DFT results

A surface Mo atom (bonded to 10 Mo, and to 2 C of the adsorbate; 0.1 Å above the adsorbate-free surface's top heavy atom) beside intact adsorbed aniline on bare Mo(110) surface (adsorbed at an areal density of 0.89/nm²) was studied in r²SCAN+rVV10, where its shortest Mo–Mo bond length equals 2.72 Å, its maximum Mo–Mo bond length equals 3.16 Å, its shortest Mo–C bond length to the adsorbate equals 2.22 Å and its d_max(Mo–C_ads) equals 2.58 Å.